formula & system & functional & remark & result \\
\hline
gas-phase reaction Al(CH3CH(CH2)CH3)2(CH3O) → Al(CH3CH(CH2)CH3)2 + CH3O & - & PBE0-D3(BJ) & not checked against measurements & enthalpy change for the reaction at 298 K 455.8 kJ mol⁻¹; entropy change of the reaction at 298 K and 1 bar 166 J/(mol K) \\
the gas-phase abstraction In(CH3)3 + CH3 → In(CH2)(CH3)2 + CH4 & - & PBE0-D3(BJ)//ωB97X-D3(BJ) & - & molar reaction enthalpy Δ_rH at T = 298 K -19.2 kJ mol⁻¹ \\
gas-phase reaction Si(NMe2)3(NiPr2) → Si(NHiPr)(NMe2)3 + propene & - & r2SCAN-D4//PBE0-D3(BJ) & not checked against measurements & ΔH(298 K) of reaction 45.6 kJ mol⁻¹ \\
gas-phase reaction GaMe2Cl + H2O → GaMeCl(OH) + CH4 & - & ωB97M-V//PBE0-D3(BJ) & not checked against measurements & ΔH(298 K) of reaction -68.6 kJ mol⁻¹; reaction Gibbs free energy at 298 K and 1 bar -64 kJ mol⁻¹; reaction Gibbs free energy at 500 K and 1 bar -62 kJ mol⁻¹; reaction Gibbs free energy at 700 K and 1 bar -60 kJ mol⁻¹ \\
gas-phase reaction Al(hfac)I2 → Al(hfac)I + I & hfac: hexafluoroacetylacetonate & r2SCAN-D4//PBE0-D3(BJ) & not checked against measurements & enthalpy change for the reaction at 298 K 274.3 kJ mol⁻¹ \\
gas-phase reaction Al(C2H5)2(CH3) → Al(C2H5)(CH3) + C2H5 & - & RPBE//PBE0-D3(BJ) & not checked against measurements & enthalpy change for the reaction at 298 K 271.0 kJ mol⁻¹ \\
gas-phase reaction In(OMe)3 + H2O → In(OH)(OMe)2 + MeOH & - & ωB97M-V//PBE0-D3(BJ) & not checked against measurements & ΔH(298 K) of reaction -5.8 kJ mol⁻¹; reaction Gibbs free energy at 298 K and 1 bar -12 kJ mol⁻¹; reaction Gibbs free energy at 500 K and 1 bar -18 kJ mol⁻¹; reaction Gibbs free energy at 700 K and 1 bar -24 kJ mol⁻¹ \\
the gas-phase reaction Ca(OMe)2 → CaH(OMe) + HCHO & - & PBE0-D3(BJ) & not checked against measurements & ΔH(298 K) of reaction 256.0 kJ mol⁻¹; ΔrS(298 K, 1 bar) 158 J/(mol K) \\
gas-phase reaction ZnMe2 + H2O → ZnMe(OH) + CH4 & - & PBE0-D3(BJ) & not checked against measurements & ΔH(298 K) of reaction -59.8 kJ mol⁻¹; ΔrS(298 K, 1 bar) 2 J/(mol K) \\
protolytic elimination of H2 from AlH(CH3)2 + HCOOH to form Al(HCOO)(CH3)2 in the gas phase & - & PW6B95-D3(BJ)//ωB97X-D3(BJ) & - & molar reaction enthalpy Δ_rH at T = 298 K -201.9 kJ mol⁻¹ \\
the gas-phase reaction BiH2(OiPr) → BiH + iPrOH & - & CCSD(T)//PBE0-D3(BJ) & not checked against measurements; spin-orbit coupling is treated only roughly & ΔH(298 K) of reaction 0.0 kJ mol⁻¹ \\
the gas-phase reaction Mo(OEt)5 → MoH(OEt)4 + MeCHO & - & ωB97M-V//PBE0-D3(BJ) & not checked against measurements & ΔH(298 K) of reaction 167.4 kJ mol⁻¹; reaction Gibbs free energy at 298 K and 1 bar 112 kJ mol⁻¹; reaction Gibbs free energy at 500 K and 1 bar 73 kJ mol⁻¹; reaction Gibbs free energy at 700 K and 1 bar 34 kJ mol⁻¹ \\
gas-phase reaction La(OiPr)3 + NH3 → La(NH2)(OiPr)2 + iPrOH & - & PBE0-D3(BJ) & not checked against measurements & ΔH(298 K) of reaction 88.7 kJ mol⁻¹; ΔrS(298 K, 1 bar) 39 J/(mol K) \\
the gas-phase reaction W((CH3)3CN)2(N(CH3)2)2 → W((CH3)3CN)2(CH3NCH2) + HN(CH3)2 & - & PBE0-D3(BJ) & not checked against measurements; a species has a lower, rearranged form & enthalpy change for the reaction at 298 K 270.0 kJ mol⁻¹; entropy change of the reaction at 298 K and 1 bar 177 J/(mol K) \\
gas-phase reaction Li(iPr-amd) + H2O → Li(OH) + HiPr-amd & iPr-amd: N,N'-diisopropylacetamidinato & ωB97M(2)//PBE0-D3(BJ) & not checked against measurements & ΔH(298 K) of reaction 35.4 kJ mol⁻¹ \\
gas-phase reaction Ge(OtBu)4 + H2O → Ge(OH)(OtBu)3 + tBuOH & - & r2SCAN-D4//PBE0-D3(BJ) & not checked against measurements & ΔH(298 K) of reaction 5.5 kJ mol⁻¹ \\
gas-phase oxidative addition Cu(hfac) + Si2H6 → Cu(SiH3)2(hfac) & hfac: hexafluoroacetylacetonate & PW6B95-D3(BJ)//ωB97X-D3(BJ) & the same calculation in ωB97M-V missed its lab check on transition metals' reaction enthalpies; the bond is only partly broken in the product & molar reaction enthalpy Δ_rH at T = 298 K -83.0 kJ mol⁻¹ \\
gas-phase reaction CH3C(CH3)2CH3 → CH3C(CH2)(CH3)CH3 + H & - & ωB97M-V//PBE0-D3(BJ) & not checked against measurements & enthalpy change for the reaction at 298 K 429.0 kJ mol⁻¹ \\
the gas-phase reaction Al(CH3CH(CH2)CH3)2(CH3) → Al(CH3CH(CH2)CH3)2 + CH3 & - & PBE0-D3(BJ) & not checked against measurements & enthalpy change for the reaction at 298 K 331.8 kJ mol⁻¹; entropy change of the reaction at 298 K and 1 bar 145 J/(mol K) \\
gas-phase reaction Ru2Cl4(CO)6 → Ru2Cl4(CO)5 + CO & - & ωB97M(2)//PBE0-D3(BJ) & the same calculation in ωB97M-V missed its lab check & enthalpy change for the reaction at 298 K 39.9 kJ mol⁻¹ \\
the gas-phase reaction Ni(Me-amd)2 → Ni(CH3NCNCH3)(Me-amd) + CH3 & Me-amd: N,N'-dimethylacetamidinate & r2SCAN+rVV10//PBE0-D3(BJ) & not checked against measurements & enthalpy change for the reaction at 298 K 308.6 kJ mol⁻¹ \\
the gas-phase reaction AlH2(iPr-amd) → AlH(iPr-amd) + H & iPr-amd: N,N'-diisopropylacetamidinate & r2SCAN+rVV10//PBE0-D3(BJ) & not checked against measurements & enthalpy change for the reaction at 298 K 347.8 kJ mol⁻¹ \\
gas-phase reaction TiCp(NMe2)3 + SiH4 → TiCpH(NMe2)2 + SiH3(NMe2) & - & ωB97M(2)//PBE0-D3(BJ) & not checked against measurements & ΔH(298 K) of reaction 37.9 kJ mol⁻¹ \\
gas-phase oxidative addition of H2 to Ni(PF3)3 to form NiH2(PF3)3 & - & PBE0-D3(BJ)//ωB97X-D3(BJ) & the same calculation in ωB97M-V missed its lab check on transition metals' reaction enthalpies; a species has a lower, rearranged form & molar reaction enthalpy Δ_rH at T = 298 K -1.9 kJ mol⁻¹ \\
gas-phase protolysis Ni(CH2CHCH2)Cp + HI → NiCpI + CH3CHCH2 & - & PW6B95-D3(BJ)//ωB97X-D3(BJ) & the same calculation in ωB97M-V missed its lab check on transition metals' reaction enthalpies & molar reaction enthalpy Δ_rH at T = 298 K -99.7 kJ mol⁻¹ \\
the gas-phase reaction MoOCl4 + H2 → Mo(O)HCl3 + HCl & - & ωB97M-V//PBE0-D3(BJ) & not checked against measurements & ΔH(298 K) of reaction 32.7 kJ mol⁻¹; reaction Gibbs free energy at 298 K and 1 bar 20 kJ mol⁻¹; reaction Gibbs free energy at 500 K and 1 bar 12 kJ mol⁻¹; reaction Gibbs free energy at 700 K and 1 bar 5 kJ mol⁻¹ \\
the gas-phase reaction CH3CHNCH3 → CH3CHNCH2 + H & - & RPBE//PBE0-D3(BJ) & not checked against measurements & enthalpy change for the reaction at 298 K 339.1 kJ mol⁻¹ \\
gas-phase metathesis of SnCl4 with SiH3N(CH3)2 to form Sn(N(CH3)2)Cl3 and SiH3Cl & - & r2SCAN-D4//ωB97X-D3(BJ) & not checked against measurements & molar reaction enthalpy Δ_rH at T = 298 K 20.2 kJ mol⁻¹ \\
the gas-phase protolysis SiHCl3 + N2H4 → SiHCl2NHNH2 + HCl & - & ωB97M-V//ωB97X-D3(BJ) & - & molar reaction enthalpy Δ_rH at T = 298 K 17.1 kJ mol⁻¹; ΔG_r at 1 bar and 100 °C 19.0 kJ mol⁻¹; ΔG_r at 1 bar and 200 °C 19.5 kJ mol⁻¹; ΔG_r at 1 bar and 300 °C 19.8 kJ mol⁻¹; ΔG_r at 1 bar and 400 °C 20.0 kJ mol⁻¹ \\
gas-phase oxidative addition Ru(CH3)Cp(CO) + Si2H6 → Ru(SiH3)2(CH3)Cp(CO) & - & PW6B95-D3(BJ)//ωB97X-D3(BJ) & the same calculation in ωB97M-V missed its lab check on transition metals' reaction enthalpies & molar reaction enthalpy Δ_rH at T = 298 K -179.0 kJ mol⁻¹ \\
the gas-phase ligand exchange Al(CH3CH(CH3)O)(CH3)2 + Zn(C2H5)2 → Al(CH3CH(CH3)O)(C2H5)(CH3) + Zn(C2H5)(CH3) & - & CCSD(T)//ωB97X-D3(BJ) & not checked against measurements & molar reaction enthalpy Δ_rH at T = 298 K 0.1 kJ mol⁻¹ \\
the gas-phase oxidative addition Ni(CO)3 + SiH2Cl2 → Ni(SiH2Cl)Cl(CO)3 & - & PBE0-D3(BJ)//ωB97X-D3(BJ) & the same calculation in ωB97M-V missed its lab check on transition metals' reaction enthalpies; a species has a lower, rearranged form; the path may end in a higher isomer of the product & molar reaction enthalpy Δ_rH at T = 298 K 60.3 kJ mol⁻¹ \\